Calculations on a Ga atom (bonded to 4 O at 1.80 to 1.87 Å) in low-density amorphous structure of InGaZnO4 at 5.24 grams per cubic centimetre (pristine structure from quench run 1) with LAK on r²SCAN geometries (remark: such values missed their lab check; a learned potential made the glass) yield a NQCC C_Q for Ga-71 of -14.0 MHz.